Calculated properties

tetragonal GaBi (gallium bismide) (P4/nmm), (100) face, 11.7 Å film by LDA (VWN) -> DOS within ~0.2 eV of E$_F$ 0.475 states/eV per atom
SnBi, (001) slab, about 10 Å thick, with Al for the outermost Sn by PBEsol (remark: doubtful) -> DOS within ~0.2 eV of E$_F$ 0.558 states/eV per atom
(100) orthorhombic HfTiSi$_2$ surface (Pmn2$_1$), 3.7 Å film by PBEsol -> DOS within ~0.2 eV of E$_F$ 0.726 states/eV per atom
(11-20) rhombohedral CdSnPBi surface (R3m), 6.7 Å film by PBE (remark: doubtful) -> DOS within ~0.2 eV of E$_F$ 0.251 states/eV per atom
(100) orthorhombic Ni$_3$Sn surface (Pmmn), 6.3 Å film by r2SCAN (remark: doubtful) -> DOS within ~0.2 eV of E$_F$ 1.091 states/eV per atom
CuAl2-type Zr$_2$Ni by r2SCAN -> DOS within ~0.2 eV of E$_F$ 0.956 states/eV per atom
(100) tetragonal FeCoNi surface (I4mm), 4.9 Å film by LDA -> DOS within ~0.2 eV of E$_F$ 1.273 states/eV per atom, spin polarization around the Fermi energy -71.53 %, max. atomic spin moment m$_s$ 2.892 μ_B
marcasite FeTe2 (Pnnm), (010) surface, 12.3 Å film by PBE (remark: doubtful) -> DOS within ~0.2 eV of E$_F$ 0.662 states/eV per atom
monoclinic Hf$_4$ZrC$_5$ (C2/m) by PBE -> DOS within ~0.2 eV of E$_F$ 0.140 states/eV per atom
(001) tetragonal Nb$_5$Sb$_4$ surface (I4/m), 7.1 Å film by PBEsol -> DOS within ~0.2 eV of E$_F$ 0.875 states/eV per atom
(111) L12 NbCo$_3$ surface (Pm-3m), 8.3 Å film by PBE -> DOS within ~0.2 eV of E$_F$ 1.567 states/eV per atom
L10 FePt (P4/mmm), (110) surface, 5.7 Å film by PBE -> DOS within ~0.2 eV of E$_F$ 0.999 states/eV per atom, spin polarization around the Fermi energy -49.36 %, max. atomic spin moment m$_s$ 3.120 μ_B
RuB2 (Pmmn), (100) surface, 5.7 Å film by optB88-vdW -> DOS within ~0.2 eV of E$_F$ 0.363 states/eV per atom
(010) monoclinic HfNb$_2$TiC$_4$ surface (C2/m), 7.9 Å film by LDA -> DOS within ~0.2 eV of E$_F$ 0.328 states/eV per atom
(100) orthorhombic ZrTaIr$_2$Si$_2$ surface (Pmn2$_1$), 7.7 Å film by r2SCAN -> DOS within ~0.2 eV of E$_F$ 0.606 states/eV per atom
(010) orthorhombic FeCoAs$_2$ surface (Pmn2$_1$), 15.6 Å film by PBE (remark: doubtful) -> DOS within ~0.2 eV of E$_F$ 0.772 states/eV per atom